First-principles data

According to PBEsol, the (100) surface of La4Pd2Ag5 (P2/m) (22.1 Å film) has a D(E) averaged from about 0.2 eV below to about 0.2 eV above E$_F$ of 0.721 states/eV per atom.
At the optPBE-vdW level, orthorhombic Ag$_2$H$_2$F$_5$ (Immm) shows a D(E) averaged from about 0.2 eV below to about 0.2 eV above E$_F$ of 0.555 states/eV per atom.
According to WC, a (001) slab of intermetallic Au$_5$Ag$_6$Ga (~12 Å thick ({110} of the parent tetragonal lattice), outermost Ag replaced by In) (remark: doubtful) has a D(E) averaged from about 0.2 eV below to about 0.2 eV above E$_F$ of 0.351 states/eV per atom.
According to PBEsol, a (010) slab of orthorhombic Hf$_6$CN$_5$ (Cmmm) (20.4 Å thick) has a D(E) averaged from about 0.2 eV below to about 0.2 eV above E$_F$ of 0.258 states/eV per atom.
At the HSE06 level, a (10$\bar{1}$0) slab of hexagonal ScV$_2$B$_6$ (scandium vanadium boride) (P6/mmm) (18.1 Å thick) shows a D(E) averaged from about 0.2 eV below to about 0.2 eV above E$_F$ of 0.191 states/eV per atom.
At the r2SCAN level, a (100) slab of orthorhombic intermetallic Pt$_5$Cu$_2$Ga (Pbam) (5.4 Å thick) shows a D(E) averaged from about 0.2 eV below to about 0.2 eV above E$_F$ of 0.863 states/eV per atom.
At the LDA level, a (11$\bar{2}$0) slab of rhombohedral intermetallic RhCoPt$_2$ (R$\bar{3}$m) (9.4 Å thick) shows a D(E) averaged from about 0.2 eV below to about 0.2 eV above E$_F$ of 1.598 states/eV per atom, a degree of spin polarisation around E$_F$ of -11.69 % and a highest spin moment of any atom of 1.979 μ_B.
According to PBEsol, the (0001) surface of Pt2AgTe3 (P-3m1) (10.3 Å film) has a D(E) averaged from about 0.2 eV below to about 0.2 eV above E$_F$ of 0.297 states/eV per atom.
At the vdW-DF level, the (110) surface of BaSr3Zn2 (P4mm) (8.3 Å film) (remark: doubtful) shows a D(E) averaged from about 0.2 eV below to about 0.2 eV above E$_F$ of 0.949 states/eV per atom.
According to HSE06, a (311) slab of L12 TiPd$_3$ (7.0 Å thick) has a D(E) averaged from about 0.2 eV below to about 0.2 eV above E$_F$ of 0.355 states/eV per atom.
According to LDA, a (110) slab of monoclinic intermetallic Au$_2$Ag$_7$Ga$_2$ (C2/m) (9.3 Å thick) has a D(E) averaged from about 0.2 eV below to about 0.2 eV above E$_F$ of 0.328 states/eV per atom.
At the PBEsol level, the (100) surface of MnAu2Ag (I-4m2) (4.0 Å film) (remark: doubtful) shows a D(E) averaged from about 0.2 eV below to about 0.2 eV above E$_F$ of 0.479 states/eV per atom and a degree of spin polarisation around E$_F$ of -28.44 %.
At the HSE06 level, the (100) surface of Co2Ni8Zn (C2/m) (12.2 Å film) shows a D(E) averaged from about 0.2 eV below to about 0.2 eV above E$_F$ of 0.214 states/eV per atom, a degree of spin polarisation around E$_F$ of 1.93 % and a highest spin moment of any atom of 2.356 μ_B.
According to r²SCAN+SOC, the (001) surface of Mg2LaY2 (Cmcm) (8.2 Å film) has a D(E) averaged from about 0.2 eV below to about 0.2 eV above E$_F$ of 1.268 states/eV per atom.
At the HSE06 level, a (001) slab of orthorhombic intermetallic V$_{11}$Pt (Immm) (18.7 Å thick) shows a D(E) averaged from about 0.2 eV below to about 0.2 eV above E$_F$ of 0.784 states/eV per atom.
At the r2SCAN level, a (110) slab of tetragonal intermetallic Ti$_5$Ru$_4$Ga (P4/mmm) (4.3 Å thick) shows a D(E) averaged from about 0.2 eV below to about 0.2 eV above E$_F$ of 0.792 states/eV per atom.
At the r²SCAN+rVV10 level, a (110) slab of tetragonal intermetallic Y$_4$RuNi$_3$ (P4/mmm) (7.1 Å thick) shows a D(E) averaged from about 0.2 eV below to about 0.2 eV above E$_F$ of 0.860 states/eV per atom.
According to r2SCAN, a (11$\bar{2}$0) slab of rhombohedral intermetallic RuCuZn$_2$ (R$\bar{3}$m) (13.4 Å thick) has a D(E) averaged from about 0.2 eV below to about 0.2 eV above E$_F$ of 0.542 states/eV per atom.
At the HSE06 level, a (110) slab of tetragonal intermetallic Co$_2$AgAl$_3$ (P4/mmm) (8.0 Å thick) shows a D(E) averaged from about 0.2 eV below to about 0.2 eV above E$_F$ of 0.332 states/eV per atom.
According to optPBE-vdW, tetragonal La$_4$SnSe$_3$ (lanthanum tin selenide) (I4/mmm) has a D(E) averaged from about 0.2 eV below to about 0.2 eV above E$_F$ of 0.495 states/eV per atom.
At the PBEsol level, a (010) film of Ru2PtGa3 (about 13 Å thick ({110} on the underlying cubic axes), with Cu for the outermost Ru) (remark: doubtful) shows a D(E) averaged from about 0.2 eV below to about 0.2 eV above E$_F$ of 0.443 states/eV per atom.
At the PBEsol level, a (101) slab of tetragonal intermetallic MgTi (P4/nmm) (8.2 Å thick) shows a D(E) averaged from about 0.2 eV below to about 0.2 eV above E$_F$ of 1.024 states/eV per atom.
According to r²SCAN+rVV10, a (110) slab of tetragonal intermetallic Rh$_8$Ni (I4/mmm) (11.3 Å thick) has a D(E) averaged from about 0.2 eV below to about 0.2 eV above E$_F$ of 1.554 states/eV per atom.
At the r2SCAN level, a (110) slab of tetragonal intermetallic Ba$_4$MgIn (P4/mmm) (12.0 Å thick) (remark: doubtful) shows a D(E) averaged from about 0.2 eV below to about 0.2 eV above E$_F$ of 1.093 states/eV per atom.
At the HSE06 level, ZrTiCoPd (P4mm) shows a D(E) averaged from about 0.2 eV below to about 0.2 eV above E$_F$ of 0.688 states/eV per atom and an average Fermi velocity of 2.917 10⁵ m/s.
At the r2SCAN level, YScSn (P4/nmm) shows a D(E) averaged from about 0.2 eV below to about 0.2 eV above E$_F$ of 0.718 states/eV per atom.
At the PBEsol level, a (100) slab of intermetallic ZrMo$_4$ (thickness ≈ 7 Å, indexed as {210} in the underlying cubic cell, Cr substituted for the outermost Mo) (remark: doubtful) shows a D(E) averaged from about 0.2 eV below to about 0.2 eV above E$_F$ of 1.115 states/eV per atom.
According to HSE06, a (110) slab of tetragonal intermetallic FeRh$_5$Ga$_4$ (P4/mmm) (8.4 Å thick) has a D(E) averaged from about 0.2 eV below to about 0.2 eV above E$_F$ of 0.324 states/eV per atom, a degree of spin polarisation around E$_F$ of -5.04 % and a highest spin moment of any atom of 3.714 μ_B.
According to r2SCAN, a (001) slab of monoclinic CoSe$_2$ (cobalt selenide) (C2/m) (8.0 Å thick) has a D(E) averaged from about 0.2 eV below to about 0.2 eV above E$_F$ of 0.373 states/eV per atom.
At the r2SCAN level, orthorhombic intermetallic Ti$_2$NbSn (Ama2) shows a D(E) averaged from about 0.2 eV below to about 0.2 eV above E$_F$ of 1.463 states/eV per atom.
According to r²SCAN+SOC, the (100) surface of Hf2ZrNbN4 (I-4m2) (11.2 Å film) has a D(E) averaged from about 0.2 eV below to about 0.2 eV above E$_F$ of 0.342 states/eV per atom.
At the SOGGA level, the (010) surface of Pd4CuSn (C2/m) (12.9 Å film) (remark: doubtful) shows a D(E) averaged from about 0.2 eV below to about 0.2 eV above E$_F$ of 0.434 states/eV per atom.